{"formula": "defect chalcopyrite mercury gallium selenide", "xc": "PBEsol", "enthalpy of formation [eV per atom]": -0.5}